Calculated properties

Calculations on an ordered monolayer of the thiol C11H22S (R-SH → RS* + ½ H2, R = undec-10-enyl) on unmodified silver (111) with r2SCAN+rVV10 on rev-vdW-DF2 geometries (remark: this kind of calculation missed its lab check; without the metal adatoms that real thiolates bind) yield a most favourable monolayer density in terms of energy per molecule (of 3.97, 4.63 and 5.56) of 4.63 molecules/nm².